Simulation summary

[rSCAN] 3C-SiC (F-43m) (remark: doubtful: it includes the strain energy of another functional's geometry): ΔH_mix from the Fd-3m end members C and Si = -313.3 meV per atom
[optB88-vdW] Si3C5 (P-43m, No. 215): ΔH_mix from the Fd-3m end members C and Si = 129.5 meV per atom